Relaxed structures from a DFT study of the gas-phase oxidative addition RhCp(CO) + SiHCl3 → RhH(SiCl3)Cp(CO)

They can include metastable forms and fragments. Learned potentials proposed many of the starting structures.

A free molecule (6 C, 3 Cl, 6 H, 1 O, 1 Rh and 1 Si atoms, singlet), relaxed in ωB97X-D3(BJ):
18
pbc="F F F"
Rh 0.007 0.085 -0.602
C 0.568 -2.085 -0.149
H 0.478 -2.899 -0.868
C -0.457 -1.662 0.773
H -1.445 -2.107 0.882
C 0.062 -0.585 1.535
H -0.459 -0.043 2.323
C 1.387 -0.303 1.058
H 2.051 0.468 1.446
C 1.709 -1.27 0.046
H 2.649 -1.337 -0.499
C -1.098 0.064 -2.108
O -1.761 0.05 -3.034
Cl -1.272 3.381 -1.592
Si -0.882 2.088 -0.047
Cl -2.687 1.869 0.926
Cl 0.302 3.135 1.273
H 0.847 1.15 -1.364
